Computed values

a (10-2)-oriented Ni2V8O15 surface in C2/c was studied in r2SCAN, where its E_vac − EF equals 4.09 eV. Within HSE06+D3, CuAu-ordered Ga2SbAs in P-4m2 is found to have a theoretical minimum direct band gap of 0.77 eV, a theoretical energy gap including spin-orbit interaction of 0.57 eV, a ρ of 5.63 g/cm³ and a decomposition energy (negative if stable) of 36 meV per atom. In the lab, GaAs0.5Sb0.5 (alloy, F-43m) shows a band gap of 0.81 eV.